Calculated properties

Bi diffusion along the coincidence interface of Rh(111) with O-terminated α-quartz SiO2(0001) (matched at 13:4 surface cells, rotated by 13.9°, SiO2 strained by -1.5% and -1.5%) was studied in RPBE (remark: the same calculation in r2SCAN missed its lab check; an idealized interface), where its energy of the substitutional Bi above the most stable state of Bi there equals 0.20 eV and its energy of the pair of substitutional Bi and a vacancy on Rh sites above the most stable state of Bi there equals 0.00 eV.